{"compound": "rutile stannic oxide", "system": "Sn-site Os, charge +1, spin 3/2, about D2h symmetry, nucleus: Sn with 6 O at 2.05 to 2.12 Å, 3.72 Å from the atom with the most spin, mean of 4 alike", "method": "PBEsol on HSE06 geometries", "remark": "the isotropic part lacks core polarization", "a_iso(¹¹⁹Sn) [MHz]": -35.6, "axial component b of the tin-119 hyperfine tensor (A∥ = A_iso + 2b) [MHz]": -1.77}